First-principles data

- substrate-free (100) film of beta-Ga₂O₃ (C2/m) made up of 6 cationic layers, indexed on a 12.2 × 3.0 × 5.8 Å cell, 2×1 cell, with 2 NH3 taken up on each face per 35 Å² cell: r²SCAN+rVV10 (remark: not checked against measurements) effective coordination number in cation layer 1 (counted from the surface, mean of both faces) 4.7, effective coordination number in cation layer 2 (counted from the surface, mean of both faces) 4.9, effective coordination number in cation layer 3 (counted from the surface, mean of both faces) 4.9
- free-standing HfO₂ slab (parent phase: monoclinic P21/c, orientation: (110), cation layers: 8), with 3 H2O taken up on each face per 38 Å² cell: r²SCAN+rVV10 (remark: not checked against measurements) effective coordination number in cation layer 1 (counted from the surface, mean of both faces) 6.6, effective coordination number in cation layer 2 (counted from the surface, mean of both faces) 6.8, effective coordination number in cation layer 3 (counted from the surface, mean of both faces) 6.7, effective coordination number in cation layer 4 (counted from the surface, mean of both faces) 6.8
- polar o-phase (Pca21) Hf₀.₅Zr₀.₅O₂ (100) film with 8 layers of metal ions and vacuum on both sides, polar axis c, Hf and Zr in alternate planes, in-plane lattice relaxed, with areas as cut, bare, faces named by its polarization as cut: r²SCAN+rVV10 (remark: not checked against measurements; the film left that phase as it relaxed, and what it became depends on the search) effective coordination number in cation layer 1 (counted from the polarization's positive face) 5.1, effective coordination number in cation layer 2 (counted from the polarization's positive face) 6.3, effective coordination number in cation layer 3 (counted from the polarization's positive face) 6.6, effective coordination number in cation layer 4 (counted from the polarization's positive face) 6.7, effective coordination number in cation layer 5 (counted from the polarization's positive face) 6.7, effective coordination number in cation layer 6 (counted from the polarization's positive face) 6.6
- slab model of the tetragonal ZrO₂ (101) surface (P42/nmc, free-standing, 5 cation layers), indexed on a 3.6 × 3.6 × 5.2 Å cell, with 1 HF taken up on each face per 45 Å² cell: r²SCAN+rVV10 (remark: not checked against measurements) effective coordination number in cation layer 1 (counted from the surface, mean of both faces) 5.9, effective coordination number in cation layer 2 (counted from the surface, mean of both faces) 6.7, effective coordination number in cation layer 3 (counted from the surface, mean of both faces) 6.7
- free-standing slab model of the anatase (I41/amd) TiO₂ (101) surface containing 5 cation layers, bare: r²SCAN+rVV10 (remark: not checked against measurements) effective coordination number in cation layer 1 (counted from the surface, mean of both faces) 5.1, effective coordination number in cation layer 2 (counted from the surface, mean of both faces) 5.9, effective coordination number in cation layer 3 (counted from the surface, mean of both faces) 5.9
- a free-standing (110) film of 3 cation layers cut from rock salt (Fm-3m) ZnO, bare: r²SCAN+rVV10 (remark: not checked against measurements; it may have no barrier to the lower form; only metastable) effective coordination number in cation layer 1 (counted from the surface, mean of both faces) 4.0, effective coordination number in cation layer 2 (counted from the surface, mean of both faces) 6.0
- free-standing rutile (P42/mnm) SnO₂(100) slab with 6 cation layers, 2×1 cell, with 2 HF taken up on each face per 30 Å² cell: r²SCAN+rVV10 (remark: not checked against measurements) effective coordination number in cation layer 1 (counted from the surface, mean of both faces) 5.9, effective coordination number in cation layer 2 (counted from the surface, mean of both faces) 6.0, effective coordination number in cation layer 3 (counted from the surface, mean of both faces) 6.0
- free-standing (110) film of 10 cation layers cut from zinc blende (F-43m) GaN, indexed on a 4.5 × 4.5 × 4.5 Å cell, bare: r²SCAN+rVV10 (remark: not checked against measurements) effective coordination number in cation layer 1 (counted from the surface, mean of both faces) 3.0, effective coordination number in cation layer 2 (counted from the surface, mean of both faces) 4.0, effective coordination number in cation layer 3 (counted from the surface, mean of both faces) 4.0, effective coordination number in cation layer 4 (counted from the surface, mean of both faces) 4.0, effective coordination number in cation layer 5 (counted from the surface, mean of both faces) 4.0
- wurtzite AlN (0001) slab model (space group P63mc, 10 cation layers, no substrate), 2×2 cell, with 1 × (N³⁻ added on the positive face and N³⁻ taken off on the negative face) per 33 Å² cell: r²SCAN+rVV10 (remark: not checked against measurements) effective coordination number in cation layer 1 (counted from the polarization's positive face) 3.7, effective coordination number in cation layer 2 (counted from the polarization's positive face) 3.9, effective coordination number in cation layer 3 (counted from the polarization's positive face) 4.0, effective coordination number in cation layer 4 (counted from the polarization's positive face) 4.0, effective coordination number in cation layer 5 (counted from the polarization's positive face) 4.0, effective coordination number in cation layer 6 (counted from the polarization's positive face) 4.0
- freestanding (011̄2)-oriented α-Al₂O₃ (corundum structure, R3̄c) film 8 cation layers thick, indexed on a 4.8 × 4.8 × 13.0 Å cell, in-plane lattice relaxed, with areas as cut, bare: r²SCAN+rVV10 (remark: not checked against measurements) effective coordination number in cation layer 1 (counted from the surface, mean of both faces) 4.8, effective coordination number in cation layer 2 (counted from the surface, mean of both faces) 5.8, effective coordination number in cation layer 3 (counted from the surface, mean of both faces) 5.8, effective coordination number in cation layer 4 (counted from the surface, mean of both faces) 5.8
- unsupported MgO(100) film (NaCl structure, Fm-3m, 8 cation layers), 2×2 cell, with 1 NH3 taken up on each face per 35 Å² cell: r²SCAN+rVV10 (remark: not checked against measurements) effective coordination number in cation layer 1 (counted from the surface, mean of both faces) 5.2, effective coordination number in cation layer 2 (counted from the surface, mean of both faces) 6.0, effective coordination number in cation layer 3 (counted from the surface, mean of both faces) 6.0, effective coordination number in cation layer 4 (counted from the surface, mean of both faces) 6.0